Computed values

V2CAs (space group P63/mmc) / MS2 (remark: doubtful: it includes the strain energy of another functional's geometry) / formation energy -0.6 eV/atom
NiBr2, ultrathin sheet, bilayer, 180° twist, Br above subsurface Br / PBE+D3(BJ) / net magnetic moment 0.7 μB/atom
SnSiCS, ultrathin sheet, parallel-stacked bilayer, Sn on top of Sn / HSE03 (remark: doubtful) / electron affinity 3.4 eV
NbYBe2SiGe (space group P3m1), 1/1 SL / optB88-vdW (remark: doubtful: it includes the strain energy of another functional's geometry) / formation energy -0.5 eV/atom